DFT results

[a mean-field microkinetic model on optB88-vdW//rev-vdW-DF2 (worse than guessing on published processes)] thermal ALD of Ir on Ir(111) using sequential pulses of Ir(EtCp)(CHD), CH3CH2I and H2, doses: 10 Pa for 2 s then 100 Pa for 10 s then 100 Pa for 10 s, with 5 s purges, chd: 1,3-cyclohexadiene (remark: this model missed its lab check; the model has no sink for the precursor's carbon, so any that stays limits growth; self-limited growth, with solid C favoured): net Ir growth per cycle at 400 °C = 0.99 atoms/nm²